DFT results

crystal  symmetry  theory  result
Sc₂NS  P6₃/mmc, no. 194  r2SCAN meta-GGA  Fermi-level DOS projected onto Sc 3d orbitals (per eV per Sc atom) 0.74; Fermi-level DOS projected onto N 2p orbitals (per eV per N atom) 0.047; Fermi-level DOS projected onto S 3p orbitals (per eV per S atom) 0.056
Ga₁₂Ir₆Ca  R3̄m, no. 166  r2SCAN meta-GGA  Fermi-level DOS projected onto Ca 3d orbitals (per eV per Ca atom) 0.18; Fermi-level DOS projected onto Ir 5d orbitals (per eV per Ir atom) 0.29; Fermi-level DOS projected onto Ga 4s orbitals (per eV per Ga atom) 0.040; Fermi-level DOS projected onto Ga 4p orbitals (per eV per Ga atom) 0.24
InAu₂Mg₃Ca₂  Cm, no. 8  r2SCAN meta-GGA  Fermi-level DOS projected onto Ca 3d orbitals (per eV per Ca atom) 0.49; Fermi-level DOS projected onto Au 5d orbitals (per eV per Au atom) 0.046; Fermi-level DOS projected onto In 5s orbitals (per eV per In atom) 0.042; Fermi-level DOS projected onto In 5p orbitals (per eV per In atom) 0.72
GaHgMg₂Li₄  P4̄m2, no. 115  r2SCAN meta-GGA  Fermi-level DOS projected onto Hg 5d orbitals (per eV per Hg atom) 0.007; Fermi-level DOS projected onto Ga 4s orbitals (per eV per Ga atom) 0.051; Fermi-level DOS projected onto Ga 4p orbitals (per eV per Ga atom) 0.86